Formula & Space group & Case & Theory & Result \\
\hline
orthorhombic Cd$_2$Mg$_2$S$_3$Te & #47 & at a pressure of 4 GPa & r2SCAN & density of states within about 0.2 eV of the Fermi energy 0.054 states/eV per atom \\
trigonal NbSn$_2$S$_3$Se$_3$ & #156 & -4.5% (0001) biaxial strain, out-of-plane dimension fixed & rev-vdW-DF2 & total density of states (TDOS) at E$_F$ 0.278 states/eV per atom; strain energy 49.85 meV per atom; mean biaxial stress (tension positive) -8.393 GPa \\
monoclinic La$_4$Y$_2$O$_9$ & #12 & (001) in-plane biaxial strain of -0.75% & r2SCAN & cell length a 13.63 Å; lattice constant b 3.819 Å; cell length c 8.989 Å; D$_{calc}$ 6.381 g/cc; mean distance to the closest neighbouring atom 2.327 Å; min. La–1NN distance 2.334 Å \\
rhombohedral Mo$_2$Si$_5$C$_7$ & #160 & - & LAK & density of states within about 0.4 eV of the Fermi energy 0.250 states/eV per atom \\